La3Th9Sb13Te3(10-11) surface [No. 146]
functional: r2SCAN+rVV10
remark: may be polar
specific surface energy: 1.0 J m⁻²

In3Te4Br [C2]
functional: rev-vdW-DF2
net spin moment: 0.0 Bohr magnetons per atom

Mn2GaAl(AsO4)4 [No. 5]
functional: HSE
E (HSE06): 39 GPa
G: 16.2 GPa
Heyd–Scuseria–Ernzerhof (HSE06) bulk modulus B: 21 GPa
Poisson's ratio ν (polycrystalline): 0.194

BiRu2O5 (bismuth ruthenium oxide) [No. 4]
functional: r2SCAN+rVV10
average volume per atom: 12 Å^3/atom